First-principles data

1. CaUTaO6 [P-31c]: r2SCAN+U U magnetic moment 0.90 μ_B
2. Cl2 Cu3 F6 Ge1 [C2/m]: r2SCAN meta-GGA Cl magnetic moment 0.04 μ_B
3. Br8 Cd1 Tl2 U1 [P2/m]: r2SCAN+U U magnetic moment 1.97 μ_B
4. Cu1 Rb1 Se4 U1 [P21/m]: r2SCAN+rVV10 Cu magnetic moment -0.04 μ_B, U magnetic moment 1.68 μ_B
5. Bi2 Ce1 Cs3 S6 [C2/m]: r2SCAN+rVV10 Ce magnetic moment 1.00 μ_B
6. Cr4TiSe8 [P-3m1]: r2SCAN meta-GGA Ti magnetic moment 0.10 μ_B
7. Cu3 Ni4 O12 Zn1 [Im-3]: r2SCAN+U Ni magnetic moment 1.00 μ_B, O magnetic moment -0.10 μ_B
8. Fe2Rh4ZnAl [P4/mmm]: r2SCAN meta-GGA Rh magnetic moment 0.64 μ_B, Al magnetic moment -0.04 μ_B
9. O12 P3 Ti2 V1 [R-3c]: r2SCAN+U Ti magnetic moment -0.36 μ_B, V magnetic moment 2.33 μ_B
10. O8 Pu1 Rb4 Y3 [R-3m]: r2SCAN+U Pu magnetic moment 4.39 μ_B
11. Pu1 Te2 [P4/nmm]: r2SCAN+rVV10 Pu magnetic moment 5.08 μ_B
12. TiNb14Pt [Cmmm]: r2SCAN meta-GGA Ti magnetic moment 0.56 μ_B
13. Br3 I1 V1 [Pmn21]: r2SCAN+U+rVV10 V magnetic moment 1.07 μ_B, I magnetic moment -0.05 μ_B
14. V2MoSiO6 [P1]: r2SCAN+U Mo magnetic moment -1.58 μ_B
15. Fe1 Zn7 [Fm-3m]: r2SCAN meta-GGA Fe magnetic moment 2.73 μ_B
16. La1 Zn5 Zr4 [P4/mmm]: r2SCAN meta-GGA La magnetic moment 0.08 μ_B